## intermetallic SrCa (Pmmm, no. 47), (3,3) superlattice
PBEsol results
density: 2.310 g/cm³
mean distance to the nearest neighbour: 3.922 Å
lattice constant a: 4.119 Å
lattice constant b: 5.390 Å
lattice constant c: 12.40 Å
mean distance from Ca to its 12 nearest neighbours: 3.971 Å

## Ta₂MoWCN (P2/m, No. 10), (2+2) SL
r²SCAN results
density: 14.22 g/cm³
mean distance to the nearest neighbour: 2.136 Å
lattice constant a: 5.343 Å
lattice constant b: 3.071 Å
lattice constant c: 9.505 Å
β of the conventional cell: 90.40 °

## PtPdGeSi (Pm, no. 6)
PBEsol results
density: 10.85 g/cm³
mean distance to the nearest neighbour: 2.445 Å
lattice constant a: 5.637 Å
lattice constant b: 3.579 Å
lattice constant c: 6.103 Å
β of the conventional cell: 90.13 °

## K2La2BiSb (Pmm2), 2 + 2 superlattice
PBEsol results
density: 5.346 g/cm³
mean distance to the nearest neighbour: 3.323 Å
lattice constant a: 4.700 Å
lattice constant b: 5.145 Å
lattice constant c: 17.65 Å
mean distance from Bi to its 9 nearest neighbours: 3.486 Å

## GaInAsSb (R3m)
PBEsol results
density: 5.579 g/cm³
mean distance to the nearest neighbour: 2.547 Å
lattice constant a: 4.314 Å
lattice constant c: 21.12 Å
mean distance from In to its 4 nearest neighbours: 2.687 Å

## In$_2$Al$_2$PNSb$_2$ (P3m1, no. 156), (1,1) superlattice
PBEsol results
density: 4.864 g/cm³
mean distance to the nearest neighbour: 2.327 Å
lattice constant a: 4.088 Å
lattice constant c: 13.50 Å
mean distance from N to its nearest neighbour: 1.863 Å
mean distance from P to its nearest neighbour: 2.366 Å

## lithium tantalum niobium oxide (Li$_2$TaNbO$_6$) (R3, no. 146), (1,1) superlattice
PBE results
density: 5.873 g/cm³
mean distance to the nearest neighbour: 1.940 Å
lattice constant a: 5.189 Å
lattice constant c: 13.96 Å
mean distance from Nb to its 3 nearest neighbours: 1.901 Å
mean distance from Ta to its 3 nearest neighbours: 1.912 Å

## InGaAlAs$_2$Sb (Pmm2, no. 25), (1,1) superlattice
PBE results
density: 4.825 g/cm³
mean distance to the nearest neighbour: 2.576 Å
lattice constant a: 4.264 Å
lattice constant b: 4.289 Å
lattice constant c: 18.18 Å
mean distance from Ga to its 4 nearest neighbours: 2.572 Å

## GaBNAs (P3m1, no. 156)
PBEsol results
density: 5.552 g/cm³
mean distance to the nearest neighbour: 1.798 Å
lattice constant a: 3.269 Å
lattice constant c: 5.477 Å
mean distance from B to its nearest neighbour: 1.569 Å

## SnCdSeS (P3m1), 3 + 3 superlattice
PBEsol results
density: 6.163 g/cm³
mean distance to the nearest neighbour: 2.807 Å
lattice constant a: 4.052 Å
lattice constant c: 19.45 Å
mean distance from S to its 6 nearest neighbours: 2.809 Å
mean distance from Se to its 6 nearest neighbours: 2.887 Å

## TiNbC (P3m1)
PBE results
density: 6.232 g/cm³
mean distance to the nearest neighbour: 2.153 Å
lattice constant a: 3.085 Å
lattice constant c: 4.938 Å
mean distance from Ti to its 3 nearest neighbours: 2.138 Å

## TiMoSSe$_2$Te (Pm, no. 6), (1,1) superlattice
r²SCAN+D3(BJ) results
density: 5.861 g/cm³
mean distance to the nearest neighbour: 2.525 Å
lattice constant a: 5.910 Å
lattice constant b: 3.369 Å
lattice constant c: 13.13 Å
β of the conventional cell: 90.03 °

## tungsten mononitride (P6$_3$/mmc, no. 194)
PBEsol results
density: 16.43 g/cm³
mean distance to the nearest neighbour: 2.160 Å
lattice constant a: 2.834 Å
lattice constant c: 11.50 Å
mean distance from W to its 6 nearest neighbours: 2.178 Å
lab value: WN (phase not stated): density = 15940 kg/m³

## strontium hydride (Fm$\bar{3}$m, no. 225)
PBEsol results
density: 3.063 g/cm³
mean distance to the nearest neighbour: 2.508 Å
lattice constant a: 5.793 Å
mean distance from Sr to its 8 nearest neighbours: 2.508 Å
lab value: SrH2 (orthorhombic, Pnma): density = 3.26 g/cm³

## TaNbCN (Pmma, no. 51), (1,1) superlattice
PBE results
density: 11.36 g/cm³
mean distance to the nearest neighbour: 2.220 Å
lattice constant a: 5.462 Å
lattice constant b: 3.052 Å
lattice constant c: 5.258 Å
mean distance from N to its 6 nearest neighbours: 2.227 Å

## zirconium titanium nitride (ZrTiN$_2$) (P4/nmm, no. 129), (4,4) superlattice
PBE results
density: 6.317 g/cm³
mean distance to the nearest neighbour: 2.141 Å
lattice constant a: 3.151 Å
lattice constant c: 17.70 Å
mean distance from Zr to its 6 nearest neighbours: 2.255 Å
mean distance from Ti to its 6 nearest neighbours: 2.191 Å

## SnGeTe$_2$ (R3m, no. 160), (1,1) superlattice
PBEsol results
density: 6.498 g/cm³
mean distance to the nearest neighbour: 2.963 Å
lattice constant a: 4.297 Å
lattice constant c: 21.41 Å
mean distance from Ge to its 6 nearest neighbours: 2.985 Å
mean distance from Sn to its 6 nearest neighbours: 3.137 Å

## Al$_2$Ga$_2$PAs$_2$Sb (Amm2, no. 38), (1,1) superlattice
PBE results
density: 4.208 g/cm³
mean distance to the nearest neighbour: 2.464 Å
lattice constant a: 4.106 Å
lattice constant b: 8.218 Å
lattice constant c: 11.60 Å
mean distance from Ga to its 4 nearest neighbours: 2.518 Å

## tantalum niobium lead sulfide (TaNbPb$_2$S$_4$) (P$\bar{6}$m2, no. 187), (1,1) superlattice
PBEsol results
density: 7.978 g/cm³
mean distance to the nearest neighbour: 2.561 Å
lattice constant a: 3.329 Å
lattice constant c: 17.71 Å
mean distance from Ta to its 6 nearest neighbours: 2.461 Å
mean distance from Nb to its 6 nearest neighbours: 2.463 Å

## Pd$_2$GeSi (Pmc2$_1$, no. 26)
r²SCAN results
density: 8.411 g/cm³
mean distance to the nearest neighbour: 2.458 Å
lattice constant a: 3.532 Å
lattice constant b: 6.203 Å
lattice constant c: 5.651 Å
mean distance from Pd to its 10 nearest neighbours: 2.703 Å

## HgZnSiS$_4$ (I$\bar{4}$, no. 82)
PBEsol results
density: 4.721 g/cm³
mean distance to the nearest neighbour: 2.234 Å
lattice constant a: 5.155 Å
lattice constant c: 11.18 Å
mean distance from S to its 3 nearest neighbours: 2.346 Å

## α-zirconium (P6$_3$/mmc, no. 194)
PBE results
density: 6.470 g/cm³
mean distance to the nearest neighbour: 3.188 Å
lattice constant a: 3.234 Å
lattice constant c: 5.169 Å
mean distance from Zr to its 12 nearest neighbours: 3.211 Å
lab value: density = 6.51 g/cm³ (hexagonal, 298 K), a = 3.23, c = 5.15 Å (hcp, polycrystal, 97.6% purity, textured)

## BaSrF4 (P4/mmm), 1 + 1 superlattice
PBE results
density: 4.469 g/cm³
mean distance to the nearest neighbour: 2.596 Å
lattice constant a: 4.280 Å
lattice constant c: 6.106 Å
mean distance from Ba to its 8 nearest neighbours: 2.679 Å
mean distance from Sr to its 8 nearest neighbours: 2.579 Å

## intermetallic Cu$_3$Sn (P6$_3$/mmc, no. 194)
PBE results
density: 8.763 g/cm³
mean distance to the nearest neighbour: 2.650 Å
lattice constant a: 5.611 Å
lattice constant c: 4.300 Å
mean distance from Cu to its 12 nearest neighbours: 2.739 Å
lab value: Cu3Sn (phase not stated): density = 8.9 g/cm³ (298 K)

## Mo3Ir (Pm-3n)
PBE results
density: 12.82 g/cm³
mean distance to the nearest neighbour: 2.569 Å
lattice constant a: 4.991 Å
mean distance from Ir to its 12 nearest neighbours: 2.790 Å
lab value: a = 4.972 Å (Cr3Si type)

## La$_2$Br$_3$Cl$_3$ (P$\bar{6}$, no. 174), (1,1) superlattice
r²SCAN results
density: 4.458 g/cm³
mean distance to the nearest neighbour: 3.019 Å
lattice constant a: 7.773 Å
lattice constant c: 4.440 Å
mean distance from Br to its 3 nearest neighbours: 3.112 Å
mean distance from Cl to its 3 nearest neighbours: 2.978 Å

## Mn$_2$Co$_2$SbAs (P$\bar{4}$m2, no. 115), (2,2) superlattice
PBE results
density: 7.661 g/cm³
mean distance to the nearest neighbour: 2.439 Å
lattice constant a: 4.026 Å
lattice constant c: 11.35 Å
mean distance from Sb to its 4 nearest neighbours: 2.520 Å
mean distance from As to its 4 nearest neighbours: 2.409 Å

## intermetallic PdPtNi$_2$Zn$_4$ (Pmmm, no. 47), (2,2) superlattice
PBE results
density: 10.58 g/cm³
mean distance to the nearest neighbour: 2.584 Å
lattice constant a: 2.825 Å
lattice constant b: 3.366 Å
lattice constant c: 22.46 Å
mean distance from Pd to its 12 nearest neighbours: 2.710 Å

## vanadium titanium carbide (VTiC$_2$) (R$\bar{3}$m, no. 166)
PBE results
density: 5.356 g/cm³
mean distance to the nearest neighbour: 2.107 Å
lattice constant a: 2.994 Å
lattice constant c: 14.71 Å
mean distance from Ti to its 6 nearest neighbours: 2.146 Å

## TaVCN (P3m1, no. 156)
r²SCAN results
density: 10.61 g/cm³
mean distance to the nearest neighbour: 2.141 Å
lattice constant a: 2.907 Å
lattice constant c: 5.513 Å
mean distance from V to its 6 nearest neighbours: 2.124 Å

## Pt$_6$SbAs (I4mm, no. 107), (1,1) superlattice
PBE results
density: 16.90 g/cm³
mean distance to the nearest neighbour: 2.716 Å
lattice constant a: 3.968 Å
lattice constant c: 17.07 Å
mean distance from Sb to its 12 nearest neighbours: 2.883 Å
mean distance from As to its 12 nearest neighbours: 2.909 Å

## SiGeN$_2$O (Cm, no. 8), (2,2) superlattice
PBE results
density: 3.658 g/cm³
mean distance to the nearest neighbour: 1.742 Å
lattice constant a: 5.673 Å
lattice constant b: 9.180 Å
lattice constant c: 10.09 Å
β of the conventional cell: 90.09 °